Computed values

Formula & Space group & System & Theory & Surface energy per unit area [J m⁻²] \\
\hline
rhombohedral Zr$_{2}$PTe & No. 160 & (01-18) surface plane & r2SCAN meta-GGA & 0.87 \\
monoclinic CaLaMgTaO$_{6}$ & No. 7 & (111) surface plane & r2SCAN meta-GGA & 1.42 \\